{"formula": "ZnInAlO4", "sg": "R3m", "case": "neutral O vacancy", "xc": "r2SCAN", "change in net spin moment caused by a single vacancy [Bohr magnetons]": 0.00}
{"formula": "SrMg8Hg3S12", "sg": "#1", "xc": "r2SCANh", "computed Eg (direct) [eV]": 2.92, "computed band gap including spin-orbit coupling [eV]": 2.92, "density ρ [g/cc]": 3.62, "formation energy ΔEcp relative to the most competing phases [meV per atom]": 73}
{"formula": "La4As3", "sg": "#220", "xc": "PBEsol", "E_f [eV/atom]": -1.35}
{"formula": "Mg2SnSe4", "sg": "#62", "xc": "r2SCANh", "computed Eg (direct) [eV]": 2.54, "computed band gap including spin-orbit coupling [eV]": 2.38, "density ρ [g/cc]": 4.54, "formation energy ΔEcp relative to the most competing phases [meV per atom]": -1}
{"formula": "ordered ZrGe0.125Si0.875", "sg": "#2", "xc": "r2SCAN", "mean formation energy of a set of vacancies [eV]": 2.24}
{"formula": "Zr3IrN", "sg": "Cmcm", "case": "neutral N vacancy", "xc": "r2SCAN", "change in net spin moment caused by a single vacancy [Bohr magnetons]": 0.00}
{"formula": "ordered Ga0.5Al1.5O3", "sg": "#2", "case": "interstitial aluminum", "xc": "the study of a defect (r2SCAN, against HSE06's band edges)", "ΔHf of the defect at EF = E_VBM + Eg/2 in its most favorable growth limit [eV]": 4.59, "energy to form the interstitial from its elemental reservoir at a mid-gap Fermi level [eV]": 1.36}
{"formula": "ordered Cs0.25K0.75", "sg": "#194", "case": "(10-13) surface plane", "xc": "r2SCAN+rVV10", "E_surf [J/m^2]": 0.13}